crystal	symmetry	functional	λ_ep⟨(ħω)²⟩ with the r²SCAN functional [meV²]	r2SCAN logarithmically averaged phonon energy ħω_log [meV]
rhombohedral Ca₅Al₉	R-3m, rhombohedral	r²SCAN	225	23.0